PBEsol gives the (110) surface of SrCaAg (C2/m) (16.1 Å film) a workfunction of 2.6 eV.